First-principles data

- TaMoS4 [P-6m2], neutral Ta vacancy, 24-atom cell: PBE+D3(BJ) electronic density of states near the Fermi level (within about 0.4 eV) 0.285 states/eV per atom
- scandium(III) telluride [R-3m]: PBE calculated minimum vertical band gap 0.968 eV
- SiV2MoO10 [P-4]: PET-MAD-S 1.6+D3(BJ) (machine-learned potential) incompressibility 42 GPa
- WMo3S6Se2 [Cm]: GFN1-xTB (tight binding) (remark: doubtful: it relaxed to a cell whose proportions differ from the given one's by over 8%) calculated largest eigenvalue gap in the neighborhood of the Fermi level 1.119 eV, calculated occupied-unoccupied gap 1.119 eV
- TiMoC(11-20) surface [P3m1], 4.5 Å film: PBE surface energy per unit area 2.91 J/m^2
- L10 PdZn(101) surface [P4/mmm], 8.9 Å film: LDA (remark: doubtful: it includes the strain energy of another functional's geometry) surface energy per unit area 1.57 J/m^2
- Zn2SeS(11-20) surface [P3m1], 7.8 Å film: PBE ionization potential (IP) 5.90 eV
- BeGeAs2(11-20) surface [R3m], 3.8 Å film: PBE+D3(BJ) (remark: doubtful: it includes the strain energy of another functional's geometry) surface energy per unit area 0.81 J/m^2